First-principles data

- delafossite ScCuO2 (No. 166), Zn(Cu), 1-in-7 replacement: r²SCAN lattice parameter a 3.206 angstrom, c-axis lattice parameter 17.22 angstrom, average distance from the dopant site to its 2 nearest neighbors 1.965 angstrom, relative variation of the volume per atom 0.446 %
- In3AlAs4 (P3m1), (11-20) surface, 6.3 Å film: PBEsol EA 4.35 eV
- Ba2CaAg2S4(010) surface (No. 12), 8.1 Å thick film: HSE06 EA 2.52 eV
- TaWCo4(10-10) surface (No. 164), 4.0 Å thick film: r²SCAN (remark: doubtful: it includes the strain energy of another functional's geometry) surface formation energy 2.87 J m-2
- Zr2Ge(101) surface (No. 140), 8.3 Å thick film: r²SCAN work function 3.41 eV
- LaYGe3 (No. 15): PBEsol density of electronic states g(E) within roughly 0.4 eV on either side of the Fermi level 0.517 states/eV per atom
- Ru2CoNi3Al6 (No. 156): r2SCAN+rVV10 density of electronic states g(E) within roughly 0.4 eV on either side of the Fermi level 0.459 states/eV per atom
- AgCuNiSn(10-10) surface (No. 166), 6.3 Å thick film: LDA work function 4.65 eV
- Sr2LaSc3Sn2O12 (No. 146): HSE06 atomic volume 13.1 Å³ per atom
- SrNi4P2 (P42/mnm), (001) surface, 7.0 Å film: r²SCAN work function 3.50 eV
- HfZrSn (No. 62): r²SCAN heat of formation -0.45 eV per atom
- BaSrMg4 (No. 216), Ba(i)^{×}, vs. pure elements, 24 atoms/cell: vdW-DF-cx (remark: doubtful: it includes the strain energy of another functional's geometry) defect formation enthalpy ΔH_f 2.14 eV